Simulation summary

Compound & Space group & System & Method & Remark & Result & experimental value \\
\hline
Ta₅Ni₈ & R3̄m & - & DFT-PBEsol & without LO-TO splitting & highest Γ-point phonon frequency 381 cm-1 & - \\
HP-clinoenstatite MgSiO₃ & - & - & HISS & - & calculated largest gap near EF 7.964 eV; calculated energy of the lowest unoccupied state relative to the highest occupied state 7.964 eV & MgSiO3 (enstatite, Pbca): band gap = 8.8 eV (300 K, normal-incidence specular reflectance) \\
PtGaAl4 & I41/amd & (110) surface, 8.4 Å film & DFT-HSE06 & - & work function φ 4.5 eV & - \\
KIBr₆ & C2/m & neutral antisite bromine on the iodine sublattice (Br(I)), 40-atom supercell & DFT-HSE06 & doubtful: the k-points may have missed a band edge, or a crossing of bands & calculated largest gap near EF 2.442 eV; calculated energy of the lowest unoccupied state relative to the highest occupied state 2.442 eV & - \\